DFT results

the elementary step cyclo-CH(SiI3)CHCHCHCH* → (Cp)* + SiI3* on the Si termination of MnP-type RhSi(011) (lattice parameters b < a < c) was studied in harmonic transition-state theory on r2SCAN+rVV10//rev-vdW-DF2 (remark: the same calculation in rev-vdW-DF2 missed its lab check on barriers; a reactant or product has no intact minimum), where its log₁₀ of the forward rate constant k_f (s⁻¹) at 200 °C equals 0.0, its log₁₀ of the forward rate constant k_f (s⁻¹) at 300 °C equals 2.5, its log₁₀ of the forward rate constant k_f (s⁻¹) at 400 °C equals 4.3 and its common logarithm of the reaction probability per molecule striking the surface from the gas at 300 °C equals 0.0.